Computed values

At the harmonic transition-state theory on r2SCAN+rVV10//rev-vdW-DF2 level, the reaction AlH2(acac)* → AlH2* + acac* on Al-terminated NiAl(100) (acac: acetylacetonate) (remark: the same calculation in rev-vdW-DF2 missed its lab check on barriers; a bond is so stretched that an adsorbate may be little more than its pieces) shows a log10 of the rate constant of the forward reaction in s⁻¹ at 200 °C of 2.8, a log10 of the rate constant of the forward reaction in s⁻¹ at 300 °C of 4.7 and a log10 of the rate constant of the forward reaction in s⁻¹ at 400 °C of 6.0. According to harmonic transition-state theory on r2SCAN+rVV10//rev-vdW-DF2, the dissociation of SiH$_3$N(CH$_3$)$_2$* into N(CH$_3$)$_2$* and SiH$_3$* on the Si-terminated TaSi$_2$(10$\bar{1}$2) slab precovered by CH$_3$O at 7.9 per nm² (1.53 nm² of surface per periodic cell) (remark: the same calculation in rev-vdW-DF2 missed its lab check on clean surfaces' barriers; the surface itself rearranges; the layer rearranges into a lower form than its reference; an adsorbed state may be short-lived; it may split as it lands; the layer has a lower arrangement that the search missed; counts from the reactant's rearranged layer; the top may be too high, as its layer is in a higher form than the reactant's; the search may have missed a lower arrangement of the layer; may include a further rebuilding of the surface; only an estimate, as no saddle converged; may be too fast, as any rise to the separated fragments isn't counted) has a log10 of the rate constant of the forward reaction in s⁻¹ at 200 °C of -1.9, a log10 of the rate constant of the forward reaction in s⁻¹ at 300 °C of 0.0 and a log10 of the rate constant of the forward reaction in s⁻¹ at 400 °C of 1.4. According to harmonic transition-state theory on RPBE//rev-vdW-DF2, the surface reaction Si$_2$H$_6$* → SiH$_3$SiH$_2$* + H* on silicon-terminated CoSi$_2$(111) precovered with 1.3 iPr-amd/nm² (1.49 nm² cell, iPr-amd: N,N'-diisopropylacetamidinate) (remark: the reactant is unbound in this method, so this means little) has a log10 of the rate constant of the forward reaction in s⁻¹ at 200 °C of -5.8, a log10 of the rate constant of the forward reaction in s⁻¹ at 300 °C of -2.8 and a log10 of the rate constant of the forward reaction in s⁻¹ at 400 °C of -0.7. At the harmonic transition-state theory on r2SCAN+rVV10//rev-vdW-DF2 level, CH$_3$CH(CH$_3$)OH(ads) → CH$_3$C(CH$_3$)OH(ads) + H(ads) on Mo(110) at a PF$_3$ precoverage of 3.6 nm⁻² (1.12 nm² of surface per periodic cell) (remark: the same calculation in rev-vdW-DF2 missed its lab check on clean surfaces' barriers; may be too fast, as any rise to the separated fragments isn't counted) shows a log10 of the rate constant of the forward reaction in s⁻¹ at 200 °C of 4.2, a log10 of the rate constant of the forward reaction in s⁻¹ at 300 °C of 5.6 and a log10 of the rate constant of the forward reaction in s⁻¹ at 400 °C of 6.6.